DFT results

Formula & Space group & Case & Method & Remark & Result \\
\hline
bare monoclinic HfO2(001) & - & etch step (*Cl)3(*O)(*OH)HfCl → the surface without it + HfCl4(g) (HfCl4 leaving; once the site has reacted with 4 HCl), 1.06 nm² cell & RPBE//r²SCAN+rVV10 & not checked against measurements; a lower path may exist; it's only for a move to another site; the saddle may be that of another motion; the surface is metastable, as it has a lower form & E$_{act}$ relative to an intermediate state -0.17 eV; reverse barrier from the adsorbed products 2.25 eV; E$_a$,overall (largest rise from any state to a later one, incl. desorption) 0.72 eV \\
NiSi & Pnma & Mn on Ni's site & RPBE on r²SCAN geometries & not checked against measurements & defect formation energy of dissolved Mn, chemical potentials fixed by bulk Mn and bulk Ni 0.39 eV \\
a-InGaZnO$_4$ & - & O atom (bonded to 2 In and 1 Ga at 1.92 to 2.12 Å), melt-quench model no. 6, without defects & LAK on r²SCAN geometries & such values missed their lab check; a learned potential made the glass & nuclear quadrupole coupling constant C_Q of ¹⁷O 5.03 MHz \\
adsorbed CH$_2$CHCCH on Ru(10$\bar{1}$5) & - & - & detailed balance with unit sticking on optB88-vdW//rev-vdW-DF2 & the same calculation in rev-vdW-DF2 missed its lab check on binding energies & log10 of the rate constant for desorption in s⁻¹ at 200 °C -23.0; log10 of the rate constant for desorption in s⁻¹ at 300 °C -15.7; log10 of the rate constant for desorption in s⁻¹ at 400 °C -10.6 \\
the aqueous equilibrium [Al(H3SiO4)(H2O)5]²⁺ ⇌ [Al(H3SiO4)(OH)(H2O)4]⁺ + H⁺ & - & ligand, in any protonation state: silicate & ωB97M-V/SMD//B3LYP-D4 with no outer waters and a literature proton hydration energy & this method missed its lab check; the method's mean absolute error on like measurements is 4.1 log units & dissociation constant (pKa, 25 °C) -0.8; ΔG°_rxn(25 °C) -4.8 kJ/mol \\
clean C54-TiSi$_2$(001) & - & C atom (bonded to H and 2 C, and to Ti of the surface) of intact adsorbed MgCp2, areal coverage of 0.64 per square nanometer & r²SCAN ΔSCF on r²SCAN+rVV10 geometries & not checked against measurements; the thin slab distorts; the surface is metastable, as it has a lower form; partly dissociated, with a bond stretched by over 18% & core-level C 1s binding-energy shift (relative to C bonded to H, 2 C and Mg in gaseous MgCp2, after adding the adsorbate-free surface's work function) -2.08 eV; initial-state part of the C 1s shift (relative to C bonded to H, 2 C and Mg in gaseous MgCp2, after adding the adsorbate-free surface's work function) 0.08 eV; final-state (screening) part of the C 1s shift (relative to C bonded to H, 2 C and Mg in gaseous MgCp2, after adding the adsorbate-free surface's work function) -2.16 eV \\
tetragonal (P42/nmc) Hf$_{0.5}$Zr$_{0.5}$O$_2$ co-doped with La on 6.25% and Ga on 6.25% of the cation sites, with compensating vacancies on 3.12% of the O sites & - & stress-free, Hf$_{14}$Zr$_{14}$La$_2$Ga$_2$O$_{62}$ SQS supercell, one configuration & r²SCAN+rVV10 & the tetragonal cell is distorted, and is tetragonal only on average; the cell is held, and may deform if free & effective polar phonon frequency 234 cm^-1 \\
0.5 ML O(3-fold hollow)/Mo(110)-(2×1) & - & Cl atom (bonded to Al) of intact adsorbed AlCl3, areal coverage of 0.89 per square nanometer & RPBE ΔSCF on r²SCAN+rVV10 geometries & its lab check passed, but had no case like this; at best metastable, as a reacted form is lower & Cl 2p3/2 BE (vs. E$_F$, one-point calibration to experiment) 199.50 eV \\
amorphous oxide of In and Zn in the atomic ratio 2:1 & - & In atom (bonded to 5 O; 3.27 Å from the defect) at interstitial H (charge +1; as a hydroxyl; nearest metals In at 2.4 Å, In at 2.7 Å, In at 2.8 Å, In at 2.9 Å and In at 3.3 Å) & r²SCAN & not checked against measurements; a learned potential made the glass; without the cell's charged background, about 0.2 eV higher per unit of positive charge; with the core hole its sign may differ & initial-state chemical shift of the In 1s binding energy from its mean in the defect-free film -0.30 eV; initial-state In 1s core-level binding energy shift relative to the same atom in the defect-free structure -0.06 eV \\
bond-breaking attack by aqueous HF, with H$_3$PO$_4$ present, on the Si–O bond of the low-k SiOCH model cluster Si(CH$_3$)(OH)$_2$–OSiH$_3$ & - & 3 more waters included explicitly, 1 mol dm⁻³ etchant with its components already associated, proceeds associatively & B3LYP-D4/C-PCM & this method missed its lab check & increase in Gibbs energy at 25 °C across the pair of points setting the barrier in ωB97M-V 65.1 kJ/mol \\
2H-WS$_2$ & P6$_3$/mmc & gold on the tungsten site & r²SCAN+rVV10 with HSE06 band edges & - & most positive thermodynamically stable charge state 1 e \\
wurtzite AlN with Mg on 25% of the cation sites and Ta on 12.5% of the cation sites & - & (0001) film at -2% biaxial strain, one quasi-random Al30Mg12Ta6N48 cell & r²SCAN+rVV10 & - & Bader charge of Al (average) 2.50 e; Bader charge of Ta (average) 2.50 e; Bader charge of Mg (average) 1.69 e; Bader charge of N (average) -2.30 e \\
zinc blende Al0.75Sc0.25N with Mg on 18.8% of the cation sites and compensating vacancies on 6.25% of the N sites & - & stress-free, one quasi-random Al27Sc12Mg9N45 cell & r²SCAN+rVV10 & - & ECN of N 3.7; average bond length of N 1.947 Å \\
amorphous Ga2O3 & - & O atom (bonded to 3 Ga; 3.08 Å from the defect) at an O vacancy holding one H (charge +1; as H on metal; the missing O was bonded to 3 Ga; nearest metals Ga at 1.7 Å, Ga at 2.5 Å, Ga at 2.6 Å, Ga at 3.6 Å and Ga at 3.6 Å) & r²SCAN & such values missed their lab check; a learned potential made the glass; includes a lasting rearrangement of the glass & nuclear quadrupole coupling constant C_Q of ¹⁷O 3.44 MHz; quadrupole asymmetry parameter η 0.23 \\
isolated system of one neutral sulfur atom and one neutral gallium atom & - & unrestricted formalism, lowest electronic state obtained & scalar-relativistic r²SCAN & - & ⟨S²⟩ at 0.2 Å 3.76; ⟨S²⟩ at 0.25 Å 3.76; ⟨S²⟩ at 0.3 Å 0.76; ⟨S²⟩ at 0.35 Å 3.75; ⟨S²⟩ at 0.4 Å 3.75; ⟨S²⟩ at 0.45 Å 0.77 \\
gas-phase CH3OH activation by PtCl2(CO)2 through oxidative addition to yield PtH(CH3O)Cl2(CO)2 & - & - & PW6B95-D3(BJ)//ωB97X-D3(BJ) & the same calculation in ωB97M-V missed its lab check on activation energies & ΔH‡ (298 K, singlet path, vs. separated reactants) 266.3 kJ/mol \\
gas-phase dissociation HfCp(NMe2)3 → Hf(NMe2)3 + Cp & - & - & PBE0-D3(BJ)//ωB97X-D3(BJ) & not checked against measurements & 0 K bond dissociation energy 4.22 eV \\
Si-I & - & iron at an interstitial site, lowest-energy state along the hop path & r²SCAN & this method missed its lab check & Ω$_{rel}$ at q = 0 0.2 Å^3 \\
N on O's site in amorphous In-Ga-Zn oxide (In:Ga:Zn = 2:1:3) & - & mean over sites, Fermi level at the conduction band minimum, against ½N2 and ½O2 & HSE & a learned potential made the glass; not checked against measurements, and a related check on crystals missed; a single hole may be bound too weakly & defect formation energy E^f[X^q] for q = 0 4.72 eV \\
hydroxylated bixbyite In2O3(111), with 3.4 bridging OH per nm², after adsorbing 3.4 HCl per nm² & - & removal of one surface atom as InCl3(g), 1.78 nm² cell & RPBE//r²SCAN+rVV10 & not checked against measurements; a rebuilt layer, which a real surface needn't reach; an upper bound & E$_{removal}$ (easiest site found, any ligands from the surface) 1.39 eV \\
Al(N(CH$_3$)$_2$)(CH$_3$)$_2$/Al$_3$Ti(110) (Al-terminated) & - & - & detailed balance with unit sticking on rev-vdW-DF2 & this method missed its lab check on binding energies; some starts fell apart, so it may be short-lived & log10 of the rate constant for desorption in s⁻¹ at 200 °C 2.3; log10 of the rate constant for desorption in s⁻¹ at 300 °C 5.2; log10 of the rate constant for desorption in s⁻¹ at 400 °C 7.3 \\
bromellite (BeO) & - & beryllium vacancy defect, energetically preferred configuration in each charge state & HSEsol & not checked against measurements & Ω$_{rel}$ at q = 0 2.3 Å^3; rate of change of formation energy with (001) in-plane biaxial tensile strain at charge 0 -76 meV/%; rate of change of the formation energy with uniaxial-stress tensile strain along [100], q = 0, lowest value over orientations -57 meV/%; maximum ∂E$_{form}$/∂ε over orientations, uniaxial tension along [100] with lateral relaxation, charge state 0 -14 meV/% \\
Ta2N & P-31m & O trapped at a vacancy of N, the lowest of the inequivalent N sites, O next to 6 Ta, including the vacancy's formation, O taken from O2 gas, removed N referred to the pure element & r²SCAN+rVV10 on rescaled r²SCAN geometries & not checked against measurements & solution energy without ZPE correction -0.29 eV; solution energy E$_{sol}$ with r²SCAN ZPE -0.26 eV \\
Pt(111) with 0.9×10¹⁴ Br/cm² on its terrace & - & etch step *Pt + *Br → PtBr(g) (the Pt is an adatom, and takes Br from the terrace), 1.07 nm² supercell & RPBE//r²SCAN+rVV10 & not checked against measurements; its electronic state is in doubt; the open-shell product is less sure & ΔE$_{des}$ of the gaseous product 3.04 eV \\